Simulation summary

Crystal  Symmetry  Case  Functional  Remark  Isotropic ²⁷Al hyperfine coupling a [MHz]  Axial ²⁷Al hyperfine coupling b (A∥ = a + 2b) [MHz]
wurtzite AlN  P63mc, No. 186  hafnium–titanium defect pair (Hf_Al–Ti_Al), charge 0, spin 1, about C1 symmetry, nucleus: Al with 4 N at 1.86 to 1.91 Å, 3.2 Å from the atom with the most spin  HSE06  the isotropic part lacks core polarization  10.5  0.83